Ga₃AlN₄ in #6 | a calculation of effective masses (r²SCAN on HSE06's structure, without spin-orbit coupling) | holes' distance to the next band at their edge: 0.03 eV
KInBr₄ (potassium tetrabromoindate) in #52 | a calculation of effective masses (r²SCAN on HSE06's structure, without spin-orbit coupling) | holes' distance to the next band at their edge: 0.09 eV
wurtzite magnesium telluride | a calculation of effective masses (r²SCAN on HSE06's structure, without spin-orbit coupling) | holes' distance to the next band at their edge: 0.02 eV
Mg₃ZnS₄ in #31 | a calculation of effective masses (r²SCAN on HSE06's structure, without spin-orbit coupling) | holes' distance to the next band at their edge: 0.08 eV
K₂TiHF₇ in #11 | r²SCAN+U+rVV10 | holes' distance to the next band at their edge: 0.03 eV
zircon lutetium vanadate | a calculation of effective masses (r²SCAN on HSE06's structure, without spin-orbit coupling) | holes' distance to the next band at their edge: 0.26 eV
Ca₇W₄O₁₉ in #12 | a calculation of effective masses (r²SCAN on HSE06's structure, without spin-orbit coupling) | holes' distance to the next band at their edge: 0.11 eV
mullite-type Bi₂Ga₂Al₂O₉ | a calculation of effective masses (r²SCAN on HSE06's structure, without spin-orbit coupling) | holes' distance to the next band at their edge: 0.25 eV
Ba2TiOF6 in C2/m | r²SCAN+U+rVV10 | holes' distance to the next band at their edge: 0.05 eV
Hf₂(CN₂)N₂ in #164 | a calculation of effective masses (r²SCAN on HSE06's structure, without spin-orbit coupling) | holes' distance to the next band at their edge: 0.78 eV
corundum-type Mg4Ta2O9 in P-3c1 | a calculation of effective masses (r²SCAN on HSE06's structure, without spin-orbit coupling) | holes' distance to the next band at their edge: 0.09 eV
Sr7W4O19 in C2/m | a calculation of effective masses (r²SCAN on HSE06's structure, without spin-orbit coupling) | holes' distance to the next band at their edge: 0.07 eV
InPS4 in I-4 | a calculation of effective masses (r²SCAN on HSE06's structure, without spin-orbit coupling) | holes' distance to the next band at their edge: 0.57 eV
Zn₃BeS₄ in #160 | a calculation of effective masses (r²SCAN on HSE06's structure, without spin-orbit coupling) | holes' distance to the next band at their edge: 0.00 eV
ZnGaAlS4 in I-4 | a calculation of effective masses (r²SCAN on HSE06's structure, without spin-orbit coupling) | holes' distance to the next band at their edge: 0.04 eV
Sr₇Mo₄O₁₉ in #12 | a calculation of effective masses (r²SCAN on HSE06's structure, without spin-orbit coupling) | holes' distance to the next band at their edge: 0.11 eV
Zr₃SiO₈ in #121 | a calculation of effective masses (r²SCAN on HSE06's structure, without spin-orbit coupling) | holes' distance to the next band at their edge: 0.00 eV
Zn₃BeO₄ in #121 | a calculation of effective masses (r²SCAN on HSE06's structure, without spin-orbit coupling) | holes' distance to the next band at their edge: 0.00 eV
GaN (gallium mononitride) | a calculation of effective masses (r²SCAN on HSE06's structure, without spin-orbit coupling) | holes' distance to the next band at their edge: 0.00 eV
MgBe₂Se₃ in #36 | a calculation of effective masses (r²SCAN on HSE06's structure, without spin-orbit coupling) | holes' distance to the next band at their edge: 0.02 eV
HfGeO₄ (hafnium germanate) in #88 | a calculation of effective masses (r²SCAN on HSE06's structure, without spin-orbit coupling) | holes' distance to the next band at their edge: 0.00 eV
ZnTe in F-43m | a calculation of effective masses (r²SCAN on HSE06's structure, without spin-orbit coupling) | holes' distance to the next band at their edge: 0.00 eV
Zn4Te3Se in R3m | a calculation of effective masses (r²SCAN on HSE06's structure, without spin-orbit coupling) | holes' distance to the next band at their edge: 0.00 eV
rutile germanium oxide in #136 | a calculation of effective masses (r²SCAN on HSE06's structure, without spin-orbit coupling) | holes' distance to the next band at their edge: 0.82 eV